Calculated properties

Within GGA-PBEsol, the (010) KNaTl2O2 surface in Cm (slab thickness = 3.5 Å) is found to have an electron affinity of 1.44 eV.
Within GGA-PBEsol, a neutral P vacancy (site 1 of 4) in InGa5P6 in Pmm2 (24-atom cell) (remark: doubtful) is found to have a net spin moment of the cell of 0.202 μB and a largest spin moment on one atom of 0.021 μB.